amorphous InGaZnO4 (cooled at 3 K/ps), Ga atom (bonded to 4 O at 1.84 to 1.93 Å) (the lower in coupling of 2 such), defect-free, quenched sample 4 by HSE06 on r²SCAN geometries (remark: such values missed their lab check; a learned potential made the glass) -> ⁷¹Ga quadrupole coupling constant (C_Q) -16.6 MHz